At the MACE-MPA-0 (machine-learned potential) level, hexagonal La<sub>2</sub>O (P6<sub>3</sub>mc, #186) shows a shear modulus (VRH average) of 14.37 GPa, an aggregate Young's modulus Y (VRH) of 39.34 GPa, a second-order elastic constant C<sub>11</sub> of 80.94 GPa, a second-order elastic constant C<sub>12</sub> of 33.17 GPa, a second-order elastic constant C<sub>13</sub> of 30.65 GPa and a second-order elastic constant C<sub>33</sub> of 100.2 GPa.
According to PET-OMat-S (machine-learned potential), monoclinic Ca<sub>3</sub>La<sub>3</sub>Rh<sub>3</sub>Pd<sub>2</sub>Pt (C2, #5) has a shear modulus (VRH average) of 23.98 GPa, an aggregate Young's modulus Y (VRH) of 63.76 GPa, a highest zone-center phonon frequency of the computed cell of 184.7 cm-1, a mixing energy relative to CaLaRhPt and CaLaRhPd in the Amm2 structure of -1.403 meV atom⁻¹, a Poisson's ratio from the Hill-averaged bulk and shear moduli of 0.329 and a speed of sound (longitudinal, polycrystalline) of 3.597 km/s.
At the r²SCAN+rVV10 level, rhombohedral Sc<sub>2</sub>SeTe<sub>2</sub> (R-3m, #166) shows a shear modulus (VRH average) of 22.41 GPa, an aggregate Young's modulus Y (VRH) of 54.72 GPa, a second-order elastic constant C<sub>11</sub> of 88.54 GPa, a second-order elastic constant C<sub>12</sub> of 20.86 GPa and a second-order elastic constant C<sub>13</sub> of 12.18 GPa.
According to EAM (force field), hexagonal MoNi<sub>5</sub> (P-62m, #189) has a shear modulus (VRH average) of 48.53 GPa, an aggregate Young's modulus Y (VRH) of 131.5 GPa, a second-order elastic constant C<sub>11</sub> of 245.5 GPa, a second-order elastic constant C<sub>12</sub> of 159.9 GPa, a second-order elastic constant C<sub>13</sub> of 74.05 GPa and a second-order elastic constant C<sub>33</sub> of 258.4 GPa.
According to PET-OMat-S (machine-learned potential), orthorhombic HfV<sub>2</sub>Al<sub>2</sub>In<sub>2</sub> (Imm2, #44) has a shear modulus (VRH average) of 63.34 GPa, an aggregate Young's modulus Y (VRH) of 159.6 GPa, a highest zone-center phonon frequency of the computed cell of 339.1 cm-1, a mixing energy relative to HfV<sub>2</sub>In<sub>4</sub> and HfV<sub>2</sub>Al<sub>4</sub> in the I4/mmm structure of 40.49 meV atom⁻¹, a Poisson's ratio from the Hill-averaged bulk and shear moduli of 0.260 and a speed of sound (longitudinal, polycrystalline) of 5.095 km/s.
At the MACE-MPA-0 (machine-learned potential) level, Zr3ScAu4 (I4mm) shows a shear modulus (VRH average) of 39.45 GPa, an aggregate Young's modulus Y (VRH) of 106.4 GPa, a highest zone-center phonon frequency of the computed cell of 200.7 cm-1, a Poisson's ratio from the Hill-averaged bulk and shear moduli of 0.348, a speed of sound (longitudinal, polycrystalline) of 3.838 km/s and a polycrystalline transverse sound velocity of 1.851 km/s.
According to PET-OMat-S (machine-learned potential), trigonal NaAlTe<sub>2</sub> (P-3m1, #164) has a shear modulus (VRH average) of 21.06 GPa, an aggregate Young's modulus Y (VRH) of 53.73 GPa, a second-order elastic constant C<sub>11</sub> of 73.20 GPa, a second-order elastic constant C<sub>12</sub> of 26.39 GPa, a second-order elastic constant C<sub>13</sub> of 20.59 GPa and a second-order elastic constant C<sub>33</sub> of 77.90 GPa.
At the PET-OMAD-S (machine-learned potential) level, orthorhombic TaTiVSi<sub>6</sub> (Fmm2, #42) shows a shear modulus (VRH average) of 75.76 GPa, an aggregate Young's modulus Y (VRH) of 196.0 GPa, a Poisson's ratio from the Hill-averaged bulk and shear moduli of 0.293, a speed of sound (longitudinal, polycrystalline) of 6.542 km/s, a polycrystalline transverse sound velocity of 3.538 km/s and a Debye temperature Θ<sub>D</sub> from the average sound velocity of 491.7 K.
At the MACE-MPA-0 (machine-learned potential) level, monoclinic YScAlN<sub>3</sub> (C2/m, #12) shows a shear modulus (VRH average) of 79.39 GPa, an aggregate Young's modulus Y (VRH) of 207.1 GPa, a Poisson's ratio from the Hill-averaged bulk and shear moduli of 0.305, a speed of sound (longitudinal, polycrystalline) of 7.650 km/s, a polycrystalline transverse sound velocity of 4.055 km/s and a Debye temperature Θ<sub>D</sub> from the average sound velocity of 595.6 K.
At the Stillinger-Weber (force field) level, trigonal CdHg<sub>5</sub>S<sub>4</sub>Te<sub>2</sub> (P3m1, #156) shows a shear modulus (VRH average) of 19.31 GPa, an aggregate Young's modulus Y (VRH) of 51.86 GPa, a second-order elastic constant C<sub>11</sub> of 77.84 GPa, a second-order elastic constant C<sub>12</sub> of 41.54 GPa, a second-order elastic constant C<sub>13</sub> of 41.19 GPa and a second-order elastic constant C<sub>33</sub> of 92.68 GPa.
At the PET-OMAD-S (machine-learned potential) level, tetragonal Al<sub>5</sub>PAs<sub>4</sub> (I-4, #82) shows a shear modulus (VRH average) of 37.03 GPa, an aggregate Young's modulus Y (VRH) of 94.46 GPa, a second-order elastic constant C<sub>11</sub> of 111.1 GPa, a second-order elastic constant C<sub>12</sub> of 45.02 GPa, a second-order elastic constant C<sub>13</sub> of 53.77 GPa and a second-order elastic constant C<sub>33</sub> of 103.0 GPa.
At the MACE-MPA-0 (machine-learned potential) level, Sc2CuAl3 (R-3m) shows a shear modulus (VRH average) of 66.46 GPa, an aggregate Young's modulus Y (VRH) of 163.2 GPa, a second-order elastic constant C<sub>11</sub> of 189.5 GPa, a second-order elastic constant C<sub>12</sub> of 56.75 GPa, a second-order elastic constant C<sub>13</sub> of 52.15 GPa and a second-order elastic constant C<sub>33</sub> of 199.6 GPa.
According to MACE-MPA-0 (machine-learned potential), TiZrMoSi6 (P2) has a shear modulus (VRH average) of 114.5 GPa, an aggregate Young's modulus Y (VRH) of 285.6 GPa, a Poisson's ratio from the Hill-averaged bulk and shear moduli of 0.247, a speed of sound (longitudinal, polycrystalline) of 8.194 km/s, a polycrystalline transverse sound velocity of 4.747 km/s and a Debye temperature Θ<sub>D</sub> from the average sound velocity of 641.0 K.
According to PET-OMat-S (machine-learned potential), SrLiZn (P4/nmm) has a shear modulus (VRH average) of 9.40 GPa, an aggregate Young's modulus Y (VRH) of 24.46 GPa, a second-order elastic constant C<sub>11</sub> of 29.81 GPa, a second-order elastic constant C<sub>12</sub> of 20.29 GPa, a second-order elastic constant C<sub>13</sub> of 15.63 GPa and a second-order elastic constant C<sub>33</sub> of 24.56 GPa.
According to DFT-PBEsol, monoclinic Rb<sub>2</sub>SnGeSbBi (Cm, #8) has a shear modulus (VRH average) of 13.48 GPa, an aggregate Young's modulus Y (VRH) of 34.00 GPa, a highest zone-center phonon frequency of the computed cell of 192.9 cm-1, a mixing energy relative to Rb<sub>2</sub>Sn<sub>2</sub>SbBi and Rb<sub>2</sub>Ge<sub>2</sub>SbBi in the P3m1 structure of 6.677 meV atom⁻¹, a Poisson's ratio from the Hill-averaged bulk and shear moduli of 0.261 and a speed of sound (longitudinal, polycrystalline) of 2.821 km/s.
According to MACE-MPA-0 (machine-learned potential), monoclinic Ba<sub>2</sub>Rh<sub>2</sub>Si<sub>3</sub>Ge<sub>3</sub> (C2, #5) has a shear modulus (VRH average) of 38.90 GPa, an aggregate Young's modulus Y (VRH) of 101.2 GPa, a highest zone-center phonon frequency of the computed cell of 323.1 cm-1, a mixing energy relative to BaRhGe<sub>3</sub> and BaRhSi<sub>3</sub> in the I4mm structure of -1.437 meV atom⁻¹, a Poisson's ratio from the Hill-averaged bulk and shear moduli of 0.300 and a speed of sound (longitudinal, polycrystalline) of 4.681 km/s.